DFT results

Formula, Space group, System, Method, Remark, Result, measured
HfZrS4, C2/m, -1.5% uniaxial strain along [010], r²SCAN+D3(BJ), -, distance from S to its farthest first-shell neighbor 2.567 Å; mean strain normal to the load axis 0.307 %, -
Ge4S5Te3, "P3m1, #156", -, rVV10, -, ΔH_f -0.1 eV atom⁻¹, -
Mg2AuGaS4, "I-42m, #121", -, PBEsol, -, ΔH_f -0.9 eV atom⁻¹, -
CdHgIn2F10, P-1, on the lattice of ZnHgIn2F10, r2SCAN, -, wavenumber of the lowest-lying optical phonon at the Brillouin zone centre (negative if imaginary) -48.73 cm-1; mean high-frequency relative permittivity 2.499; directionally averaged long-wavelength refractive index 1.581, -
BeS, P4/nmm, -, rVV10, -, maximum phonon frequency at Γ (simulation cell) 667.2 cm-1, -
PdAl2, "Fm-3m, #225", -, LDA, -, V/N 17 A^3/atom, -
Ti6IrBi, "Pm-3, #200", -, PET-OMat-S (machine-learned potential), without LO-TO splitting, highest optical phonon frequency at Γ 317 cm-1, -
AlB3N4, "P-4m2, #115", ε_biax = +1.2% in the (001) plane, LDA, -, strain energy per atom 4.274 meV per atom; mean in-plane stress σ_∥ (positive = tensile) 8.273 GPa, -
V2Co3Ni, "Cmmm, #65", -, WC, -, electronic DOS in a window of about ±0.2 eV centered on the Fermi energy 1.162 states/eV per atom, -
HfZr3O, "Pm-3m, #221", -, HSE06, -, calculated band gap 0.0 eV, -
Sc2Pd3Sn2, "R3m, #160", -, r2SCAN, -, ΔH_f -0.9 eV atom⁻¹, -
CaYPd4Mg2, "P-6m2, #187", -, MACE-MPA-0 (machine-learned potential), -, wavenumber of the lowest-lying optical phonon at the Brillouin zone centre (negative if imaginary) 62.25 cm-1, -
CsCaCO3F, P-6m2, -, PBEsol, -, average electron effective mass 0.51 m0, -
In3AlSb2As2, "C2, #5", external pressure of 1.5 GPa, PBEsol, -, V/N 29 A^3/atom, -
Sr2Li2HfSe5, "C2/m, #12", ε_biax = -0.5% in the (001) plane, PBEsol, -, V/N 23 A^3/atom, -
8H-zinc(II) sulfide, -, -, HISS, -, calculated band gap 3.9 eV, band gap = 3.83 eV (8H)
CaF2-type cobalt disilicide, -, "+4.5% shear, axes [110] and [001]", r2SCAN, -, electronic DOS in a window of about ±0.2 eV centered on the Fermi energy 0.330 states/eV per atom; average v_F 7.610 10⁵ m/s; strain energy per atom 8.244 meV per atom; shear component of the stress tensor 4.547 GPa, -
Li2TeIBr5, "Cm, #8", -, HSE06+D3, without LO-TO splitting, highest optical phonon frequency at Γ 264 cm-1, -
TiTa5C6, "P-3m1, #164", -, PET-OMat-S (machine-learned potential), -, bulk modulus K 304 GPa, -
BaScLiSSe2, Cmcm, "+2% biaxial strain in the (100) plane, other dimensions held", PBEsol, -, ε_s 20, -
rock-salt indium(III) nitride, "Fm-3m, #225", -, HSE06, -, calculated smallest valence-to-conduction band gap at the same k-point 1.937 eV, "InN (P63mc): band gap = 0.7 eV (300 K, direct)"
ScZr3N, "Pm-3m, #221", -, r2SCAN, -, lattice parameter along the a axis 4.568 Å; ρ_calc 5.795 g cm⁻³; mean NN distance 2.473 Å, -
Ca2Fe2OS2F2, I4/mmm, -, optB88-vdW, -, electronic DOS in a window of about ±0.2 eV centered on the Fermi energy 0.538 states/eV per atom; spin polarization around the Fermi energy -30.05 %; largest on-site spin moment 3.186 μ_B, -
Mg2CdZnTe4, P-4m2, -, HSE06, -, average electron effective mass 0.15 m0, -
K2AuAs, "Cmcm, #63", -, HSE06, -, calculated band gap 1.5 eV, -
HfW2S2Se4, "P3m1, #156", -, LDA, -, electronic DOS in a window of about ±0.2 eV centered on the Fermi energy 0.321 states/eV per atom, -
ScPd4AlGa2, P4/mmm, -, HSE06, -, V/N 15 A^3/atom, -
InFeB2O6, R-3, "+2% uniaxial strain along [11-20], other dimensions held", PBEsol+DMFT, not the ground state, maximum PM-phase persistent d-shell moment 4.747 μ_B; maximum instantaneous local moment of a d shell 4.770 μ_B, -
Cu2InAlS2Se2, "C2, #5", -, revTPSS, doubtful: it includes the strain energy of another functional's geometry, ΔH_f -0.5 eV atom⁻¹, -
tellurium disulfide (TeS2), "C2, #5", "+2.25% shear, axes [001] and [010]", HSE06+D3, -, calculated smallest valence-to-conduction band gap at the same k-point 2.759 eV; strain energy per atom 0.701 meV per atom; shear component of the stress tensor 0.335 GPa, -
V6MoW3, Amm2, -, HSEsol, -, V/N 14 A^3/atom, -
LaRhP, "I4_1md, #109", -, PBEsol+SOC, -, electronic DOS in a window of about ±0.2 eV centered on the Fermi energy 0.572 states/eV per atom, -